We ran DFT-r2SCAN on an O atom (bonded to 1 In, 1 Ga and 2 Zn; 3.73 Å from the defect) at an O vacancy holding two H (charge 0; as two H on metals; the missing O was bonded to 1 In and 3 Zn; nearest metals Zn at 1.8 Å, In at 2.1 Å, Zn at 2.1 Å, Zn at 2.6 Å and Zn at 3.5 Å) in amorphous In-Ga-Zn-O (In:Ga:Zn = 1:1:2) (remark: such values missed their lab check; a learned potential made the glass) and found that its oxygen-17 quadrupolar coupling C_Q is 3.35 MHz and its electric-field-gradient (EFG) asymmetry η is 0.47.

We ran LAK on r2SCAN geometries on an O atom (bonded to 2 In and 2 Zn; 2.97 Å from the defect) at an O vacancy holding one H (charge +1; as H on metal; the missing O was bonded to 1 Ga and 2 Zn; nearest metals Ga at 1.7 Å, Zn at 2.0 Å, Ga at 3.0 Å, Zn at 3.1 Å and Ga at 3.7 Å) in low-density amorphous InGaZnO4 (5.53 g/cm³) (remark: such values missed their lab check; a learned potential made the glass) and found that its oxygen-17 quadrupolar coupling C_Q is -2.22 MHz.